First-principles data

Within HSE06 on r²SCAN geometries, the recoil ejection of HfBr from the surface of m-HfO2(-111) surface, modified from bare by replacing O with 2 Br (3.1 nm⁻²) (kick along the outward normal to the group HfBr as a whole with ligands that it shared with its neighbours, which has 4 Hf-O, 1 Hf-Br and 1 Br-Hf bonds to the surface and whose Hf lies 2.50 Å below the highest atom, 1.31 nm² cell at 0 K) (remark: not checked against measurements) is found to have a rigid separation energy of neutral HfBr from the surface (no atoms relaxed) of 19.34 eV.
Within r²SCAN, the recoil ejection of S from the surface of initially bare Mo(110), then modified (added S: 14.3 per nm²) (kick along the outward normal to the S atom, which has 1 S-Mo bond to the surface and is outermost, 0.84 nm² cell at 0 K) (remark: this method missed its lab check on differences between elements' cohesive energies) is found to have a neutral S removal energy at frozen geometry of 4.64 eV.
The recoil ejection of H from the surface of modified H:Si(111), 1 ML H on top Si sites plus 3.5 H per nm² (kick along the outward normal to the H atom, which has 1 H-Si bond to the surface and is outermost, 1.15 nm² cell at 0 K) was studied in RPBE on r²SCAN geometries (remark: the same calculation in r2SCAN missed its lab check on differences between elements' cohesive energies), where its neutral H removal energy at frozen geometry equals 3.48 eV.
The recoil ejection of SiO from the surface of Si0.5Ge0.5(100)-(2×1), with one H on each dimer atom, then modified (added O: 6.5 per nm²) (kick along the outward normal to the group SiO as a whole with ligands that it shared with its neighbours, which has 2 Si-Si, 1 Si-Ge and 1 O-Si bonds to the surface and whose Si lies 3.56 Å below the highest atom, 1.22 nm² cell at 0 K) was studied in r²SCAN+rVV10 on r²SCAN geometries (remark: not checked against measurements), where its rigid separation energy of neutral SiO from the surface (no atoms relaxed) equals 7.99 eV.
Within PBEsol on r²SCAN geometries, the recoil ejection of Si from the surface of Cl-covered α-cristobalite SiO2(101) (4.9 Cl atoms/nm²) (kick along the outward normal to the Si atom, which has 4 Si-O bonds to the surface and lies 3.37 Å below the highest atom, 1.63 nm² cell at 0 K) (remark: not checked against measurements) is found to have a neutral Si removal energy at frozen geometry of 21.70 eV.
The recoil ejection of Al from the surface of initially adsorbate-free Al(111) slab with O added at an areal density of 7.3 nm⁻² (kick along the outward normal to the Al atom, which has 8 Al-Al and 2 Al-O bonds to the surface and lies 0.70 Å below the highest atom, 0.83 nm² cell at 0 K) was studied in r²SCAN+rVV10 on r²SCAN geometries (remark: the same calculation in r2SCAN missed its lab check on differences between elements' cohesive energies), where its neutral Al removal energy at frozen geometry equals 6.53 eV.
The recoil ejection of GeHCl2 from the surface of bare p(2×2) buckled-dimer (100) surface of germanium modified by adding 6.3 HCl per square nanometer (kick along the outward normal to the group GeHCl2 as a whole, which has 1 Ge-Ge bond to the surface and whose Ge lies 1.80 Å below the highest atom, 1.28 nm² cell at 0 K) was studied in HSE06 on r²SCAN geometries (remark: the same calculation in r2SCAN missed its lab check on differences between elements' cohesive energies), where its rigid separation energy of neutral GeHCl2 from the surface (no atoms relaxed) equals 2.21 eV.
Within r²SCAN+rVV10 on r²SCAN geometries, the recoil ejection of NH3 from the surface of initially clean TiN(100) with 11.2 H atoms added per nm² (kick along the outward normal to the group NH3 as a whole, which has 1 N-Ti bond to the surface and whose N lies 0.49 Å below the highest atom, 0.71 nm² cell at 0 K) (remark: not checked against measurements) is found to have a rigid separation energy of neutral NH3 from the surface (no atoms relaxed) of 1.34 eV.